According to r2SCAN, In4PtRh3 (space group #139) has an interband ε_2 at 3 eV of 10 and an interband ε_2 at 5 eV of 9.0.
According to r2SCAN, Pd10LaCa (space group #47) has an interband ε_2 at 3 eV of 12 and an interband ε_2 at 5 eV of 6.1.
At the r2SCAN level, Sr3MgAl (space group Cmcm) shows an interband ε_2 at 3 eV of 5.1 and an interband ε_2 at 5 eV of 1.7.
At the r2SCAN level, V3Hf2Ge (space group #194) shows an interband ε_2 at 3 eV of 17 and an interband ε_2 at 5 eV of 10.
At the r2SCAN level, SnV4SiC2 (space group #187) shows an interband ε_2 at 0.5 eV of 64, an interband ε_2 at 0.75 eV of 52, an interband ε_2 at 1 eV of 39, an interband ε_2 at 1.25 eV of 33, an interband ε_2 at 1.5 eV of 24 and an interband ε_2 at 2 eV of 19.
According to r2SCAN, Pt2Zr2Hf3 (space group #12) has an interband ε_2 at 0.5 eV of 82, an interband ε_2 at 0.75 eV of 46, an interband ε_2 at 1 eV of 38, an interband ε_2 at 1.25 eV of 31, an interband ε_2 at 1.5 eV of 26 and an interband ε_2 at 2 eV of 22.
At the r2SCAN level, AuAg7 (space group #225) shows an interband ε_2 at 0.5 eV of 27, an interband ε_2 at 0.75 eV of 6.4, an interband ε_2 at 1 eV of 2.7, an interband ε_2 at 1.25 eV of 1.4, an interband ε_2 at 1.5 eV of 0.79 and an interband ε_2 at 2 eV of 0.34.
According to r2SCAN, AgPdTi (space group #129) has an interband ε_2 at 0.5 eV of 76, an interband ε_2 at 0.75 eV of 62, an interband ε_2 at 1 eV of 41, an interband ε_2 at 1.25 eV of 35, an interband ε_2 at 1.5 eV of 29 and an interband ε_2 at 2 eV of 25.
According to r2SCAN, PtNiY2 (space group #26) has an interband ε_2 at 3 eV of 11 and an interband ε_2 at 5 eV of 7.1.
According to r2SCAN, SnAl2Ni8 (space group #12) has an interband ε_2 at 3 eV of 8.0 and an interband ε_2 at 5 eV of 11.
At the r2SCAN level, SnCoFeTi (space group #216) shows an interband ε_2 at 0.5 eV of 26, an interband ε_2 at 0.75 eV of 29, an interband ε_2 at 1 eV of 20, an interband ε_2 at 1.25 eV of 19, an interband ε_2 at 1.5 eV of 18 and an interband ε_2 at 2 eV of 18.
According to r2SCAN, CaLaSi3 (space group Cmcm) has an interband ε_2 at 0.5 eV of 56, an interband ε_2 at 0.75 eV of 40, an interband ε_2 at 1 eV of 32, an interband ε_2 at 1.25 eV of 26, an interband ε_2 at 1.5 eV of 18 and an interband ε_2 at 2 eV of 11.
According to r2SCAN, AlNi6Sc2 (space group #164) has an interband ε_2 at 0.5 eV of 87, an interband ε_2 at 0.75 eV of 41, an interband ε_2 at 1 eV of 37, an interband ε_2 at 1.25 eV of 38, an interband ε_2 at 1.5 eV of 33 and an interband ε_2 at 2 eV of 22.
At the r2SCAN level, BiZn2Au2 (space group #139) shows an interband ε_2 at 0.5 eV of 76, an interband ε_2 at 0.75 eV of 47, an interband ε_2 at 1 eV of 47, an interband ε_2 at 1.25 eV of 42, an interband ε_2 at 1.5 eV of 32 and an interband ε_2 at 2 eV of 22.
At the r2SCAN level, InRh8La3 (space group #160) shows an interband ε_2 at 3 eV of 16 and an interband ε_2 at 5 eV of 9.7.
According to r2SCAN, Sn2InMgSr (space group #119) has an interband ε_2 at 3 eV of 21 and an interband ε_2 at 5 eV of 4.2.